Calculated properties

polar orthorhombic HfO2 [Pca21], N_{O}–Sr_{Hf}, charge 0, at a 3-fold site of O, C1 symmetry
functional: PBEsol at r2SCAN's lattice
N-O bond distance at the defect site: 1.391 Å